With PBEsol ΔSCF on r2SCAN+rVV10 geometries, we obtain for an F atom (bonded to B) of intact adsorbed BF3 on clean (-111) face of ZrO2 in the monoclinic phase (coverage 0.75 per nm²) (remark: its lab check passed, but had no case like this) an EB(F 1s) (adsorbate-free surface E_vac = 0, calibrated to one experimental line) of 691.05 eV.
Calculations on polar orthorhombic (Pca21) Hf0.5Zr0.5O2 with Ba on 3.12% of the cation sites and compensating vacancies on 1.56% of the O sites (clamped to the polar phase's (111) plane at -2% biaxial strain, in its own lowest orientation, one quasi-random Zr16Hf15BaO63 cell) with DFT (r2SCAN) (remark: not checked against measurements) yield an energy referenced to the polar Pca21 film of 0.0 meV per formula unit.